Simulation summary

When aqueous [Co(C7H3NO4)(H2O)3] (octahedral, quartet, ligand bound by 2 carboxyl O and 1 ring N; ligand, in any protonation state: dipicolinate) is calculated with B3LYP-D4/C-PCM with 12 explicit outer waters, the average distance between Co and the coordinating ring N of the ligand is 2.045 angstrom, the mean length of the Co–O bonds to the ligand's carboxyl donors is 2.152 angstrom, the average Co–OH₂ bond length is 2.148 angstrom, the number of solute–H···OH₂ hydrogen bonds to the outer waters is 6 and the number of hydrogen bonds accepted from outer-sphere water molecules is 7.